First-principles data

formula & symmetry & theory & donor level depth E$_C$ − E$_D$ (hydrogenic model) [meV] & effective donor Bohr radius a$_D$ [angstrom] & static dielectric constant for point-charge screening \\
\hline
spinel CdAl2S4 & Fd-3m & r²SCAN+rVV10 & 65.1 & 10.6 & 10.5 \\
NaAlSe2 & I4/mcm & r²SCAN+rVV10 & 26.46 & 23.7 & 11.5 \\
triclinic SrPb$_6$Cu$_2$Se$_2$S$_6$ & P1, #1 & r2SCAN & 0.4 & 160.4 & 102.8 \\
LiY2CuSe4 & P21/c & r2SCAN & 106.8 & 4.8 & 14.2 \\
ScGa3O6 & R3 & r2SCAN & 23.19 & 19.6 & 15.8 \\
hexagonal SrIn$_2$P$_2$ & P6$_3$/mmc, #194 & r²SCAN+rVV10 & 6.2 & 74.2 & 15.6 \\
rhombohedral Tl$_3$AsSe$_3$ & R3m, #160 & r²SCAN+rVV10 & 8.4 & 35.8 & 23.9 \\
delafossite AuAlO$_2$ & R-3m, #166 & r2SCAN & 72.4 & 8.2 & 11.7 \\